Computed values

Rb3Tl2PaO6 (space group P-3m1) by DFT (r2SCAN) → formation energy -1.9 eV/atom
Zr₄Ni₂H₉ (space group #2) by DFT (r2SCAN) → formation energy -0.5 eV/atom
Ta₂RhAu (space group #139) by DFT (r2SCAN) → formation energy -0.3 eV/atom
Ag₂Ga₂Bi (space group #139) by DFT (r2SCAN) → formation energy 0.1 eV/atom
Ag₅Au₃S₄ (space group #1) by DFT (r2SCAN) → formation energy -0.1 eV/atom
Cu3P11 (space group Cm) by DFT (r2SCAN) → formation energy -0.1 eV/atom
Y₂GeRuO₈ (space group #5) by DFT (r2SCAN) → formation energy -2.4 eV/atom
SrCa₇Co₆Fe₂O₂₄ (space group #38) by r²SCAN+U → formation energy -2.0 eV/atom